{"compound": "Mn₂TaAl", "space_group": "P4/mmm, No. 123", "method": "r²SCAN", "Mn 3d PDOS at EF (states/eV/Mn atom)": 0.42, "Ta 5d PDOS at EF (states/eV/Ta atom)": 0.42, "Al 3p PDOS at EF (states/eV/Al atom)": 0.16}